Within GGA-PBEsol, Ca2Ba2SiGeSe8 [Pm] is found to have a lowest zone-centre optic mode frequency (negative when imaginary) of -51.04 cm-1, an average high-frequency dielectric constant of 6.364 and a polarization-averaged long-wavelength refractive index of 2.523.
beta-CuRbC2 was studied in LDA+SOC, where its lowest zone-centre optic mode frequency (negative when imaginary) equals 39.94 cm-1.
CsGeSbBr6 [P312] was studied in MACE-MPA-0 (machine-learned potential), where its lowest zone-centre optic mode frequency (negative when imaginary) equals -37.62 cm-1.
B5N2P2As [I-4m2] (under uniaxial strain of -2% in the [001] direction) was studied in r²SCAN, where its lowest zone-centre optic mode frequency (negative when imaginary) equals 171.2 cm-1.
Within HSE, MgRbSbI6 [P312] (pressure: 8 GPa) is found to have a lowest zone-centre optic mode frequency (negative when imaginary) of -41.57 cm-1.
Sn2Au2Ca [I4/mmm] was studied in GGA-PBEsol, where its lowest zone-centre optic mode frequency (negative when imaginary) equals -43.24 cm-1.
Within PBE0-1/3, Al3GaSb3As [Pmm2] (biaxial ε∥ = -1.5%, (100) plane) is found to have a lowest zone-centre optic mode frequency (negative when imaginary) of 66.11 cm-1.
Sn5SSe2Te2 [R3m] was studied in PET-OMAD-S (machine-learned potential), where its lowest zone-centre optic mode frequency (negative when imaginary) equals 19.75 cm-1.
Mo4Hf [R-3m] was studied in HISS, where its lowest zone-centre optic mode frequency (negative when imaginary) equals 171.2 cm-1.
Within GGA-PBEsol, LiCsS [P4/nmm] is found to have a lowest zone-centre optic mode frequency (negative when imaginary) of 60.30 cm-1, an average high-frequency dielectric constant of 4.371, a mean phonon thermal conductivity κph at a temperature of 300 K of 1.833 W/m-K, a κ_lat ⊥ c at 300 K of 2.273 W/m-K, a κL along the c axis at 300 K of 0.955 W/m-K and a directionally averaged lattice thermal conductivity at 300 K without isotope scattering of 1.844 W/m-K.
AlCo2Si2 [P-3m1] (biaxial ε∥ = +0.75%, (10-10) plane) was studied in HSE12s, where its lowest zone-centre optic mode frequency (negative when imaginary) equals 232.1 cm-1.
Within HSE, GaKGeS4 [I-4] is found to have a lowest zone-centre optic mode frequency (negative when imaginary) of 75.68 cm-1.
Within HSE, MoRh2 [Immm] is found to have a lowest zone-centre optic mode frequency (negative when imaginary) of 136.4 cm-1.
CaWF6 [Fm-3m] was studied in r²SCAN (remark: doubtful), where its lowest zone-centre optic mode frequency (negative when imaginary) equals 29.13 cm-1.
Within r²SCAN, CsBr2 [C2/m] is found to have a lowest zone-centre optic mode frequency (negative when imaginary) of 16.87 cm-1.
Within MACE-MPA-0 (machine-learned potential), B3N2P [Imm2] (+3.6% biaxial strain in the (100) plane) (remark: doubtful: it relaxed to a cell whose proportions differ from the given one's by over 8%) is found to have a lowest zone-centre optic mode frequency (negative when imaginary) of 303.8 cm-1.
MgBeSe2 [P-4m2] was studied in LDA, where its lowest zone-centre optic mode frequency (negative when imaginary) equals 98.76 cm-1, its average high-frequency dielectric constant equals 5.516, its polarization-averaged long-wavelength refractive index equals 2.349 and its refractive index difference ne − no equals -0.012.
BeHg3Te4 [I-42m] was studied in PET-OMat-S (machine-learned potential), where its lowest zone-centre optic mode frequency (negative when imaginary) equals 24.91 cm-1.
Within r²SCAN, Heusler SnCo2Sc (pressure: 15 GPa) is found to have a lowest zone-centre optic mode frequency (negative when imaginary) of 223.0 cm-1.
Within GGA-PBEsol, AlGaPd2Mg4 [P-6m2] is found to have a lowest zone-centre optic mode frequency (negative when imaginary) of 82.21 cm-1.
Within GGA-PBEsol, Zn4MgSSe4 [R3m] (pressure: 1.5 GPa) is found to have a lowest zone-centre optic mode frequency (negative when imaginary) of 31.47 cm-1, an average high-frequency dielectric constant of 6.564, a polarization-averaged long-wavelength refractive index of 2.562 and a refractive index difference ne − no of -0.034.
Within HSE, Ga2CuZr [P4/mmm] (pressure: 1.5 GPa) is found to have a lowest zone-centre optic mode frequency (negative when imaginary) of 96.81 cm-1.
BI3 [P6_3/m] (pressure: 2 GPa) was studied in PET-OMat-S+D3(BJ) (machine-learned potential), where its lowest zone-centre optic mode frequency (negative when imaginary) equals 33.33 cm-1.
Within r2SCAN+rVV10, CoTeI [Pmmn] is found to have a lowest zone-centre optic mode frequency (negative when imaginary) of 53.30 cm-1.
Sn3NbS7Se [P3m1] was studied in r2SCAN+rVV10, where its lowest zone-centre optic mode frequency (negative when imaginary) equals 18.35 cm-1.
MoHfTaP3 [R3] was studied in GGA-PBEsol, where its lowest zone-centre optic mode frequency (negative when imaginary) equals 142.9 cm-1.
Within PET-MAD-S 1.6 (machine-learned potential), Ti4C2AsSe [P-6m2] is found to have a lowest zone-centre optic mode frequency (negative when imaginary) of 131.5 cm-1.
Within CHGNet 0.3.0 (machine-learned potential), Ag4KCsRb2S4 [C2/m] ((100) plane strained biaxially by +2%, remaining dimensions unchanged) is found to have a lowest zone-centre optic mode frequency (negative when imaginary) of 27.80 cm-1.
Zr2HfY [P4/mmm] was studied in GGA-PBEsol, where its lowest zone-centre optic mode frequency (negative when imaginary) equals 83.03 cm-1.
Within MACE-MPA-0 (machine-learned potential), Ag3Pd [I4/mmm] is found to have a lowest zone-centre optic mode frequency (negative when imaginary) of 107.9 cm-1.
ZrCuSn [P63mc] (+0.5% biaxial strain in the (0001) plane) was studied in r²SCAN, where its lowest zone-centre optic mode frequency (negative when imaginary) equals 93.30 cm-1.
OsCsF6 [R-3m] was studied in r²SCAN, where its lowest zone-centre optic mode frequency (negative when imaginary) equals -37.87 cm-1.